First-principles data

When SnAgLi₂ (F-43m) ((001) single crystal, in-plane transport perpendicular to [110], fully diffuse surface scattering (p = 0)) is calculated with r2SCAN + a Boltzmann size-effect model (remark: not checked against measurements; its bulk resistivity comes from a calculation that missed its lab check), the film resistivity ρ at t = 5 nm, T = 295 K is 19.8 micro-ohm cm, the film resistivity ρ at t = 10 nm, T = 295 K is 14.9 micro-ohm cm and the film resistivity ρ at t = 20 nm, T = 295 K is 12.0 micro-ohm cm.
When interstitial Cl in amorphous In-Ga-Zn oxide (In:Ga:Zn = 10:1:1) (at a site where it rests at charge -1 as a chloride ion, with Cl bonded to In at 2.68 Å, In at 2.75 Å, In at 2.82 Å, Fermi level at the conduction band minimum, against ½Cl2) is calculated with r²SCAN (remark: a learned potential made the glass; not checked against measurements; one site in one model), the E_form, charge state -1 is -0.30 eV.
We ran optB88-vdW//rev-vdW-DF2 on Al(CH₃)BrCl* on Al-terminated Al₃Ti(110) (remark: the same calculation in rev-vdW-DF2 missed its lab check on binding energies) and found that its harmonic Gibbs free energy of adsorption at 10 Pa and 200 °C is -0.47 eV, its harmonic Gibbs free energy of adsorption at 10 Pa and 300 °C is -0.21 eV and its harmonic Gibbs free energy of adsorption at 10 Pa and 400 °C is 0.06 eV.
We ran r2SCAN on r2SCAN+rVV10 geometries on a P atom (in Cl2P; bonded to 2 Cl, and to 2 Si of the surface) of reacted PCl3 (split into Cl2P (on Ni and Si) and Cl (on Si)) on clean NiSi(010) surface (indexed in Pnma with b as the shortest axis) (adsorbed at a surface density of 0.89 × 10¹⁴ per cm²) (remark: the thin slab distorts; the surface is metastable, as it has a lower form; other products may be lower) and found that its Q_Bader of P (ground state) is 0.27 e, its net Bader charge of the core-ionized phosphorus atom, core-hole charge included is -0.22 e and its Bader electrons gained by the adsorbate upon core-hole creation (overestimates the charge transfer) is 1.04.